Calculated properties

Cu diffusion in fcc Ir (bulk) was studied in DFT (r2SCAN) (remark: this method missed its lab check), where its relative stability of substitutional Cu (energy above the lowest-energy Cu state there) equals 0.00 eV and its substitutional copper–iridium vacancy pair energy relative to the most stable copper state there equals 1.66 eV.

Within RPBE, Cu diffusion along the coincidence interface of Ru(0001) with bcc Ta(110) (matched at 6:5 surface cells, rotated by 19.5°, Ta strained by 0.2% and -1.8%) (remark: the same calculation in r2SCAN missed its lab check; an idealized interface) is found to have a relative stability of substitutional Cu (energy above the lowest-energy Cu state there) of 0.00 eV.

Within DFT-PBEsol, Cu diffusion along the (10-11)[1-210] symmetric tilt grain boundary in hcp Ru (remark: the same calculation in r2SCAN missed its lab check) is found to have a relative stability of substitutional Cu (energy above the lowest-energy Cu state there) of 0.00 eV and a substitutional copper–ruthenium vacancy pair energy relative to the most stable copper state there of 2.14 eV.